First-principles data

According to r²SCAN+rVV10, CsPbPdCl6 (No. 5) has a calculated band gap of 0.99 eV.
At the r²SCAN+U level, NaLi3Fe2Ti2(PO4)6 (No. 146) shows a calculated band gap of 2.66 eV.
At the HSE06 hybrid DFT level, Rb2Pb3O6 (No. 12) shows a calculated band gap of 1.98 eV.
According to r²SCAN+rVV10, C6H18Cl2N18NiO4 (No. 143) has a calculated band gap of 3.41 eV.
According to HSE06 hybrid DFT, Na4ScPu3Se8 (No. 166) has a calculated band gap of 2.01 eV.
According to HSE06 hybrid DFT, CsScP2Se2S5 (C2) has a calculated band gap of 2.65 eV.
At the r²SCAN+rVV10 level, GaSb3Se6 (No. 36) shows a calculated band gap of 1.06 eV.
At the HSE06 hybrid DFT level, Cd2MnPaO6 (No. 2) shows a calculated band gap of 3.13 eV.
At the HSE06 hybrid DFT level, Ca2Ru2Si2C (No. 12) shows a calculated band gap of 0.00 eV.
According to HSE06 hybrid DFT, CaSb2O4 (No. 135) has a calculated band gap of 3.61 eV.
At the r2SCAN meta-GGA level, TaMoB2 (No. 38) shows a calculated band gap of 0.00 eV.
According to r2SCAN meta-GGA, La3NiSn3 (C2/m) has a calculated band gap of 0.00 eV.
At the r²SCAN+U level, CaMg14TiO16 (No. 123) shows a calculated band gap of 1.32 eV.
At the HSE06 hybrid DFT level, KTlMnCl4 (No. 11) shows a calculated band gap of 5.09 eV.
According to HSE06 hybrid DFT, Ta4VS8 (No. 194) has a calculated band gap of 0.00 eV.
According to r²SCAN+rVV10, CaSn2Se4 (No. 63) has a calculated band gap of 0.00 eV.
At the HSE06 hybrid DFT level, CoPdAs (No. 129) shows a calculated band gap of 0.00 eV.
At the HSE06 hybrid DFT level, Tl3ErBi2Se6 (C2/m) (remark: 4f levels left out) shows a calculated band gap of 1.19 eV.
At the HSE06 hybrid DFT level, Mg3CrBr8 (No. 12) shows a calculated band gap of 2.59 eV.
At the HSE06 hybrid DFT level, Y5RhS4 (No. 139) shows a calculated band gap of 0.00 eV.
According to HSE06 hybrid DFT, NaCuCl4 (No. 14) has a calculated band gap of 1.78 eV.
At the HSE06 hybrid DFT level, TaNSe (No. 166) shows a calculated band gap of 0.59 eV.
According to HSE06 hybrid DFT, LiZnCl3 (No. 36) has a calculated band gap of 5.88 eV.
According to HSE06 hybrid DFT, Cs2Zr7CCl18 (No. 148) has a calculated band gap of 0.67 eV.
According to r2SCAN meta-GGA, Mg2AgAuGa (No. 11) has a calculated band gap of 0.00 eV.
At the HSE06 hybrid DFT level, BaCuTe2 (P4/nmm) shows a calculated band gap of 0.00 eV.
At the HSE06 hybrid DFT level, RbFe(HPO3)2 (No. 186) shows a calculated band gap of 3.74 eV.
According to r2SCAN meta-GGA, La3Rh2PdIn3 (No. 189) has a calculated band gap of 0.00 eV.
According to r2SCAN meta-GGA, LiCa2Rh3 (No. 166) has a calculated band gap of 0.00 eV.
According to HSE06 hybrid DFT, LaI2F (No. 194) has a calculated band gap of 3.70 eV.
At the r2SCAN meta-GGA level, MoPd3 (No. 139) shows a calculated band gap of 0.00 eV.
At the HSE06 hybrid DFT level, Lu2Ti2O7 (No. 12) shows a calculated band gap of 5.55 eV.